DFT results

ZnAu2 (No. 71) | DFT-r2SCAN | theoretical band gap: 0.00 eV
Mg2Pd2Pt4B (I4/mmm) | DFT-r2SCAN | reflectance (450 nm): 58 % | reflectance (550 nm): 63 % | reflectance (633 nm): 68 % | reflectance (650 nm): 68 %